Calculated properties

With HSE06, we obtain for tetragonal WCu2 [I4/mmm] (lattice fixed to that of TaCu2) a frequency of the lowest Γ-point optical mode (negative values denote imaginary frequencies) of 131.3 cm-1.
Calculations on InYO2 [P63/mmc] with r2SCAN yield a frequency of the lowest Γ-point optical mode (negative values denote imaginary frequencies) of 48.01 cm-1.
With r2SCAN, we obtain for SnGe4C [I-4m2] (at 3 GPa) a frequency of the lowest Γ-point optical mode (negative values denote imaginary frequencies) of 54.34 cm-1.
Calculations on hexagonal TiSe2 [P63mc] ((0001) in-plane biaxial strain of +0.8%) with HSE06+D3(BJ) yield a frequency of the lowest Γ-point optical mode (negative values denote imaginary frequencies) of 30.28 cm-1.
With PBEsol, we obtain for LaHS2 [P21/m] (-2% uniaxial strain along [100]) a frequency of the lowest Γ-point optical mode (negative values denote imaginary frequencies) of -168.8 cm-1.
With PBEsol, we obtain for tetragonal ordered Ge0.25Si0.75C [P-4m2] a frequency of the lowest Γ-point optical mode (negative values denote imaginary frequencies) of 205.7 cm-1, a mean clamped-ion dielectric constant of 7.307 and a zero-frequency electronic refractive index (directional average) of 2.703.
With HSE06, we obtain for tetragonal InHCl [I4/mmm] (external pressure of 2 GPa) a frequency of the lowest Γ-point optical mode (negative values denote imaginary frequencies) of 32.09 cm-1.
Calculations on MgLu2HfO6 [R3] with r2SCAN yield a frequency of the lowest Γ-point optical mode (negative values denote imaginary frequencies) of 119.4 cm-1, a mean clamped-ion dielectric constant of 3.877, a zero-frequency electronic refractive index (directional average) of 1.969 and a birefringence (ne − no) of -0.051.
Calculations on rhombohedral ordered Ba0.5Sr0.5Te [R-3m] (uniaxial strain ∥ [11-20]: +3%, transverse dimensions constant) with PBEsol yield a frequency of the lowest Γ-point optical mode (negative values denote imaginary frequencies) of 73.31 cm-1, a mean clamped-ion dielectric constant of 6.154 and a zero-frequency electronic refractive index (directional average) of 2.481.
With PBEsol, we obtain for tetragonal NbMo3 [P42/mmc] a frequency of the lowest Γ-point optical mode (negative values denote imaginary frequencies) of 114.5 cm-1, a basal-plane ρe-ph at 300 K of 34.35 micro-ohm cm, a phonon-induced electrical resistivity in the c direction at 300 K of 34.19 micro-ohm cm and an electronic MFP λe (T = 300 K) of 3.720 nm.
Calculations on TiAl3-type NbGa3 with HSEsol yield a frequency of the lowest Γ-point optical mode (negative values denote imaginary frequencies) of 98.64 cm-1.
Calculations on tetragonal CsKOsO4 [I-4] with r2SCAN yield a frequency of the lowest Γ-point optical mode (negative values denote imaginary frequencies) of 60.99 cm-1, a mean clamped-ion dielectric constant of 2.377 and a zero-frequency electronic refractive index (directional average) of 1.542.